In2AlGaSe4 in I-42m, at the lattice parameters of In2AlGaTe4 by r²SCAN (remark: without LO-TO splitting) → maximum zone-center phonon frequency (no LO-TO splitting) 339 1/cm
GeSi5 in P3m1, under 0.5 GPa pressure by r²SCAN (remark: without LO-TO splitting) → maximum zone-center phonon frequency (no LO-TO splitting) 510 1/cm
TiPtPd in P4/nmm by HSE (remark: without LO-TO splitting) → maximum zone-center phonon frequency (no LO-TO splitting) 250 1/cm
Ba2Ca2Ag3AuBi4 in Cm by PET-OMat-S (machine-learned potential) → S-wave velocity of the polycrystalline material 1.484 km s⁻¹, Debye temperature ΘD from the average sound velocity 157.6 K
Y2Co3Ge in R-3m by HSE → volume 15 A^3/atom
CsClF2 in C2/m by PET-MAD-S 1.6+D3(BJ) (machine-learned potential) → G_VRH 5.25 GPa, Hill-averaged Young's modulus 13.97 GPa, Voigt-Reuss-Hill Poisson ratio ν_VRH 0.330, aggregate compressional wave velocity VP 2.584 km s⁻¹, S-wave velocity of the polycrystalline material 1.300 km s⁻¹, Debye temperature ΘD from the average sound velocity 143.7 K
Ru3Ga in Fm-3m by HSE12s → volume 14 A^3/atom
HfIrSi2 in Pmn21 by r²SCAN → ΔEf -0.7 eV atom⁻¹
Ga5P4Sb in I-4 by r²SCAN → theoretical energy gap 1.6 eV
Hf2V3Rh in R-3m by OFR2 → ΔEf -0.4 eV atom⁻¹
NaLiZnS2 in P3m1 by GGA-PBEsol (remark: without LO-TO splitting) → maximum zone-center phonon frequency (no LO-TO splitting) 444 1/cm
CaLaPt2As2 in P-3m1 by GGA-PBEsol (remark: without LO-TO splitting) → maximum zone-center phonon frequency (no LO-TO splitting) 224 1/cm
Sn2Pb3S2Te3 in Cm by r²SCAN (remark: doubtful) → conduction-band effective mass 0.16 m_e
BSi2As in I-42d, under 3 GPa pressure by r²SCAN → softest optical mode frequency at q = 0 (negative if unstable) 157.1 1/cm
RbMgRhCl6 in P312 by HSE → theoretical energy gap 3.6 eV
Ag5In in P-62m by GGA-PBEsol → softest optical mode frequency at q = 0 (negative if unstable) 69.83 1/cm
K2CaCdBi2 in P-4m2 by HSEsol → theoretical energy gap 0.6 eV
CuAl3P2Te2 in P-4m2 by TASK (remark: doubtful) → direction-averaged hole mass mh (harmonic mean) 0.524 m_e
C3ClN in P21/m by r²SCAN+D3(BJ) → softest optical mode frequency at q = 0 (negative if unstable) 49.00 1/cm
Si2GeSn in R-3m by LDA → ΔEf 0.1 eV atom⁻¹
SnSi7 in R3m by HSE → theoretical energy gap 0.5 eV
Li2Po in Fm-3m by PET-MAD-S 1.6 (machine-learned potential) → volume 25 A^3/atom
Cs2BaCd2Se4 in C2/m, [100] axis strained by +3.6%, remaining dimensions unchanged by r²SCAN → static relative permittivity 11
Ag3RhCu6 in Pm by GGA-PBEsol → mean interatomic distance between rhodium and its 12 nearest neighbouring atoms 2.712 Å, mean interatomic distance between silver and its 12 nearest neighbouring atoms 2.732 Å